Relaxed structures from a DFT study of the reaction WO2Cl2* → WO2Cl* + Cl* on Si-terminated tetragonal WSi2(112) precovered with 4.8 CH3 per nm²

They can include metastable forms and reference structures, such as a clean host or a free molecule. Learned potentials proposed many of the starting structures, and made any amorphous part.

A slab (C6H18Si60W24), relaxed in rev-vdW-DF2 with the first 48 atoms held:
108
Lattice="12.8777 0 0 -3.2607 9.6582 0 0 0 25" pbc="T T F"
Si 3.079 3.092 6
Si 9.518 3.092 6
Si -0.154 6.311 6
Si 6.285 6.311 6
Si 3.051 9.531 6
Si 9.49 9.531 6
Si 5.51 2.3 6.67
Si 11.949 2.3 6.67
Si 2.276 5.519 6.67
Si 8.715 5.519 6.67
Si -0.957 8.739 6.67
Si 5.482 8.739 6.67
W 1.479 1.485 7.322
W 7.918 1.485 7.322
W 4.685 4.705 7.322
W 11.124 4.705 7.322
W 1.451 7.924 7.322
W 7.89 7.924 7.322
Si 3.887 0.671 7.973
Si 10.326 0.671 7.973
Si 0.654 3.89 7.973
Si 7.093 3.89 7.973
Si 3.86 7.109 7.973
Si 10.299 7.109 7.973
Si 3.085 3.098 8.643
Si 9.524 3.098 8.643
Si -0.148 6.317 8.643
Si 6.29 6.317 8.643
Si 3.057 9.537 8.643
Si 9.496 9.537 8.643
W 5.493 2.283 9.294
W 11.932 2.283 9.294
W 2.26 5.503 9.294
W 8.699 5.503 9.294
W -0.973 8.722 9.294
W 5.465 8.722 9.294
Si 1.462 1.468 9.946
Si 7.901 1.468 9.946
Si 4.668 4.688 9.946
Si 11.107 4.688 9.946
Si 1.435 7.907 9.946
Si 7.874 7.907 9.946
Si 3.893 0.676 10.616
Si 10.332 0.676 10.616
Si 0.66 3.896 10.616
Si 7.099 3.896 10.616
Si 3.866 7.115 10.616
Si 10.304 7.115 10.616
W 6.276 6.3 11.229
W 3.046 9.536 11.233
W 9.503 9.554 11.24
W 3.078 3.104 11.255
W 9.521 3.087 11.252
W -0.143 6.314 11.271
Si 5.502 2.285 11.912
Si 11.944 2.295 11.868
Si 2.273 5.519 11.894
Si 8.679 5.559 11.885
Si -0.947 8.739 11.889
Si 5.53 8.665 11.856
Si 7.87 1.539 12.646
Si 1.484 7.95 12.734
Si 1.469 1.454 12.768
Si 4.706 4.735 12.79
Si 11.079 4.692 12.804
W 7.116 3.93 13.149
W 10.318 7.13 13.122
Si 7.74 7.769 13.078
W 3.919 0.698 13.157
W 10.349 0.708 13.185
W 0.675 3.909 13.173
W 3.876 7.126 13.154
Si 3.068 3.074 13.825
Si 9.448 9.452 13.806
Si 9.461 3.077 13.852
Si -0.171 6.328 13.865
Si 5.08 9.154 14.162
Si 11.963 2.361 14.34
Si 6.152 6.212 14.3
Si 5.537 2.386 14.519
Si 2.332 5.53 14.532
Si 8.811 5.505 14.479
Si -0.99 8.859 14.521
Si 2.677 9.311 14.483
C 5.938 6.329 16.209
C 2.458 8.836 16.32
C 5.423 2.579 16.416
C 2.261 5.246 16.425
C 9.112 5.494 16.361
H 1.698 8.044 16.386
C -1.204 8.895 16.415
H 10.192 5.342 16.514
H 4.869 6.245 16.451
H 6.269 7.335 16.526
H 5.311 3.651 16.638
H 1.77 0.26 16.709
H 3.096 4.588 16.715
H 1.32 4.736 16.679
H -1.993 8.2 16.736
H 3.398 8.444 16.738
H 4.572 2.034 16.849
H 6.499 5.581 16.784
H 8.837 6.465 16.802
H 5.382 0.023 16.933
H 6.356 2.236 16.89
H 8.561 4.693 16.875
H -0.269 8.642 16.935
H 2.341 6.174 17.004
